Computed values

Ta2NbSi in Ama2; AM05 (remark: doubtful: the cell and its end members may not have kept one structure); energy of mixing from Nb3Si and Ta3Si in the Pm-3n structure: 0.780 meV/atom